Relaxed structures from a DFT study of the aqueous cleavage of the Si-N bond of Si(OH)2F-NHSiH3 (a cluster model of silicon nitride) by water (helped by H3PO4); 3 further explicit waters

They can include metastable forms and fragments. Learned potentials proposed many of the starting structures.

An intermediate (1 F, 17 H, 1 N, 10 O, 1 P and 2 Si atoms, singlet), relaxed in B3LYP-D4 in a continuum of water:
32
pbc="F F F"
O 0.249 1.243 -0.521
Si -1.131 0.923 0.389
O -2.32 0.008 -0.378
F -1.873 2.39 -0.076
N -1.208 1.301 2.064
Si -0.679 0.392 3.434
O 0.122 -0.291 -3.785
O 0.109 -2.774 -0.533
P 0.72 -1.653 0.338
O 1.483 -2.42 1.441
O 1.735 -0.793 -0.488
O -0.339 -0.713 0.895
O -0.089 2.399 -2.961
O -1.477 -1.835 -2.207
O 3.219 -1.202 2.854
H 1.302 0.127 -0.636
H -3.025 0.556 -0.754
H -1.632 2.202 2.278
H -1.031 1.202 4.632
H -1.337 -0.93 3.574
H 0.789 0.172 3.469
H 1.038 -0.535 -3.583
H 0.052 0.654 -3.523
H -0.568 -2.425 -1.282
H 2.174 -1.898 2
H 0.126 1.8 -1.326
H -0.941 2.833 -3.131
H 0.58 3.01 -3.31
H -0.917 -1.286 -2.818
H -1.909 -1.172 -1.612
H 3.958 -0.876 2.315
H 2.818 -0.405 3.24

The reactants' complex (1 F, 17 H, 1 N, 10 O, 1 P and 2 Si atoms, singlet), relaxed in B3LYP-D4 in a continuum of water:
32
pbc="F F F"
O -1.827 1.35 -0.483
Si -1.44 0.191 -1.566
O -1.014 -1.225 -0.864
F -2.837 -0.061 -2.334
N -0.189 0.636 -2.611
Si 1.111 -0.296 -3.297
O -2.969 -0.01 1.881
O 0.315 1.409 1.12
P 0.533 0.212 1.994
O 1.757 0.296 2.947
O -0.65 -0.062 2.976
O 0.789 -1.087 1.125
O -2.932 -2.461 0.535
O 3.909 1.089 1.829
O 2.578 2.081 -0.323
H -1.08 1.546 0.144
H -1.721 -1.752 -0.399
H -0.16 1.633 -2.838
H 2.359 -0.171 -2.496
H 1.394 0.2 -4.665
H 0.714 -1.721 -3.337
H -3.076 -0.901 1.477
H -2.832 0.583 1.116
H 1.706 1.861 0.081
H 0.173 -1.185 0.345
H -1.59 -0.04 2.553
H -3.718 -2.757 0.048
H -2.645 -3.23 1.054
H 4.481 0.35 1.569
H 3.546 1.459 0.98
H 2.669 1.472 -1.073
H 2.649 0.588 2.512

An intermediate (1 F, 17 H, 1 N, 10 O, 1 P and 2 Si atoms, singlet), relaxed in B3LYP-D4 in a continuum of water:
32
pbc="F F F"
O 1.909 -1.061 -0.599
Si 0.204 -0.811 -0.65
O -0.161 -1.944 0.627
F -0.074 -1.955 -1.862
N 0.445 0.512 -2.089
Si 0.949 2.194 -1.657
O -2.874 -2.624 -0.095
O 0.091 -0.516 2.688
P 0.304 0.874 1.973
O 1.727 1.402 2.383
O -0.725 1.885 2.345
O 0.341 0.565 0.455
O -2.677 1.647 0.459
O -1.643 -0.376 -0.831
O 3.535 -0.061 1.258
H 2.191 -1.897 -0.995
H -1.022 -2.392 0.542
H -0.42 0.545 -2.642
H 1.218 2.869 -2.95
H -0.168 2.871 -0.978
H 2.19 2.141 -0.867
H 1.14 0.107 -2.727
H -3.138 -3.277 -0.763
H 2.964 -0.489 0.557
H 2.489 0.836 2.003
H -2.024 1.84 1.179
H -3.626 -2.56 0.516
H -2.015 0.419 -0.323
H -0.048 -1.244 1.969
H -2.24 -1.15 -0.649
H 3.835 -0.786 1.827
H -2.675 2.435 -0.106
